{"formula": "zinc-blende ZnSe", "sg": "F-43m", "case": "vacancy of Se, charge +2", "xc": "r2SCAN", "remark": "such values missed their lab check, which had only other elements", "initial-state Zn 2p binding-energy shift from the perfect crystal (mean over 4 atoms 3.1 Å from the defect's centre) [eV]": 1.15, "initial-state Se 3d binding-energy shift from the perfect crystal (mean over 12 atoms 4.0 Å from the defect's centre) [eV]": 0.76}